Calculated properties

rocksalt ScN (Fm-3m) | GGA-PBE | formation energy -1.93 eV per atom [measured: formation enthalpy -284.5 kJ/mol (single crystal, 298 K)]
GaAlP2 (gallium aluminum phosphide) (P3m1) | GGA-PBEsol | formation energy -0.48 eV per atom
Ta2V2CN3 (P3m1) | optB88-vdW (remark: doubtful: it includes the strain energy of another functional's geometry) | formation energy -1.03 eV per atom
HfSiGe2O8 (P-1) | MACE-MPA-0 (machine-learned potential) | formation energy -2.44 eV per atom
HfZrWMo3 (R3m) | PET-OMat-S (machine-learned potential) | formation energy -0.14 eV per atom
TaNbC (tantalum niobium carbide) (P-3m1) | RPBE (remark: doubtful: it includes the strain energy of another functional's geometry) | formation energy -0.60 eV per atom
Fe3Ni2 intermetallic (P4/mmm) | revTPSS (remark: doubtful: it includes the strain energy of another functional's geometry) | formation energy -0.02 eV per atom
Sr2ZrSnO6 (strontium zirconium tin oxide) (P4/mmm) | GGA-PBE | formation energy -2.67 eV per atom
Dy6Mn7Al16 (I4/mmm) | GGA-PBE | formation energy -0.32 eV per atom
Ca2Pb3Si3 (P-4m2) | r2SCAN+D3(BJ) (remark: doubtful: it includes the strain energy of another functional's geometry) | formation energy -0.03 eV per atom
MgSn2O3 (magnesium tin oxide) (Cmc21) | GGA-PBE | formation energy -1.65 eV per atom
SrMnOS (Pmmm) | GGA-PBE | formation energy -1.47 eV per atom
CuAu2TeS3I (Cm) | rSCAN (remark: doubtful: it includes the strain energy of another functional's geometry) | formation energy -0.03 eV per atom
Dy2LaCo13Si2 (dysprosium lanthanum cobalt silicide) (P6/mmm) | GGA-PBE | formation energy -0.22 eV per atom
TiHf2C2N (I4mm) | LAK (remark: doubtful: it includes the strain energy of another functional's geometry) | formation energy -1.31 eV per atom
HfRu2VO8 (hafnium ruthenium vanadium oxide) (P-4m2) | GGA-PBEsol | formation energy -1.91 eV per atom